Calculated properties

Compound; Symmetry; Case; Method; Remark; Result
Ti2VNi3; R-3m, No. 166; -; LDA; -; density of states within about 0.2 eV of the Fermi level 1.377 states/eV per atom
La2SnO; P4/nmm, No. 129; -; HSE; -; density of states within about 0.2 eV of the Fermi level 0.155 states/eV per atom
TaWNbC3; P3m1; -; MS2; -; density of states within about 0.2 eV of the Fermi level 0.387 states/eV per atom
PtPd3Ge4; Pm, No. 6; +2.25% shear, axes [100] and [010]; r²SCAN; -; "density of states within about 0.2 eV of the Fermi level 0.252 states/eV per atom; energy relative to the unstrained cell 1.894 meV/atom; shear stress 1.663 GPa"
Hf3Zr3AgSb2; P-62m, No. 189; -; vdW-DF-C09; -; density of states within about 0.2 eV of the Fermi level 0.699 states/eV per atom
HfCoNiSi2; Cccm, No. 66; biaxial ε_∥ = +2.4%, (001) plane; SCAN; -; density of states within about 0.2 eV of the Fermi level 0.567 states/eV per atom
Fe5Pt4Pd; Pmmm, No. 47; P = 4 GPa; GGA-PBEsol; -; "density of states within about 0.2 eV of the Fermi level 0.634 states/eV per atom; spin polarisation near the Fermi level -37.35 %; largest spin moment on one atom 2.848 μB"
Zr2PtNi3In2; P-4m2, No. 115; -; WC; -; density of states within about 0.2 eV of the Fermi level 0.738 states/eV per atom
ZrAgSn; P-62m, No. 189; -; LDA+SOC; doubtful; density of states within about 0.2 eV of the Fermi level 0.614 states/eV per atom
NbPtIn; P-62m, No. 189; -; GGA-PBEsol; -; density of states within about 0.2 eV of the Fermi level 0.789 states/eV per atom
VSi2; I4/mmm, No. 139; -; r²SCAN+SOC; -; "density of states within about 0.2 eV of the Fermi level 0.378 states/eV per atom; energy relative to the P6422 structure 74.13 meV/atom"
LaRuGa3; I4mm, No. 107; -; GGA-PBEsol; -; density of states within about 0.2 eV of the Fermi level 0.608 states/eV per atom
MgLaNi2Al2; P-3m1, No. 164; -; MVS; -; density of states within about 0.2 eV of the Fermi level 0.631 states/eV per atom
CoAlGe; P4/nmm; -; r²SCAN; -; "density of states within about 0.2 eV of the Fermi level 0.321 states/eV per atom; spin polarisation near the Fermi level 19.12 %; largest spin moment on one atom 0.660 μB"
LuGa2Al2; I4/mmm, No. 139; biaxial ε_∥ = +2%, (001) plane; WC; -; density of states within about 0.2 eV of the Fermi level 0.462 states/eV per atom
Fe5Al3; Im-3m, No. 229; biaxial ε_∥ = +1%, (001) plane; HSEsol; -; "density of states within about 0.2 eV of the Fermi level 0.242 states/eV per atom; spin polarisation near the Fermi level -3.58 %; largest spin moment on one atom 3.007 μB"